First-principles data

MnAlC2 in P63/mmc | r²SCAN | maximum atomic magnetic moment μ_max 1.40 μB | magnetization 0.00 T | abs((N_↑ − N_↓)/(N_↑ + N_↓)) at EF 0.0 % | magnetic energy difference ΔE = E_other − EFM (lowest-energy other order) -80 meV per magnetic atom
I5 Mn1 W1 in Ama2 | r²SCAN+U | maximum atomic magnetic moment μ_max 4.51 μB | magnetization 0.00 T | magnetic energy difference ΔE = E_other − EFM (lowest-energy other order) -94 meV per magnetic atom